DFT results

When Ga2BP3 [Cc] is calculated with SCAN, the calculated E_gap is 1.35 eV. We ran DFT-PBEsol on Cd2SbNbAs4 [Pmm2] and found that its volume is 27.6 A^3/atom.